DFT results

HSE06 gives a neutral missing Nb atom in NbO₇Y₃ (C222₁) (44-atom cell, chemical potentials of the pure elements) (remark: doubtful: it includes the strain energy of another functional's geometry) a defect formation energy of 17.3 eV.
r2SCAN+rVV10 gives In at the Ga position in AlGa₂ (P4/mmm) (on 1 of 36 sublattice sites) a DOS within ~0.4 eV of E_F of 0.358 states/eV per atom.
HSE06 gives a neutral missing Cl atom (8-fold site) in Cl₃NY₂ (Pbcn) (24-atom supercell) (remark: doubtful) a theoretical widest band gap in the vicinity of the Fermi level of 2.784 eV, a cell spin magnetic moment of 0.500 Bohr magnetons and a highest spin moment of any atom of 0.049 Bohr magnetons.
MACE-MPA-0 (machine-learned potential) predicts that CrV₈ (I4/mmm) has a V/N of 13 A^3/atom.
PBEsol predicts that HfN₂OZr (I4mm) (remark: doubtful: it relaxed to a cell whose proportions differ from the given one's by over 8%) has a V/N of 17 A^3/atom.
PBEsol predicts that Co₆FePd (P3m1) has an a of 2.515 Å, a c lattice constant of 16.26 Å, a ρ of 9.616 g cm⁻³, an average nearest-neighbour interatomic distance of 2.438 Å and a shortest nearest-neighbor distance of 2.407 Å.
MACE-MPA-0 (machine-learned potential) gives Mg at the Ni position in hexagonal trinickel nitride (on 1 of 18 sublattice sites) a substitution energy E_sub of -0.7 eV.
PET-OMat-S (machine-learned potential) gives the (110) surface of AlCo₃Ga₂ (P4/mmm) (8.0 Å thin film) a surface energy σ of 1.6 J/m2.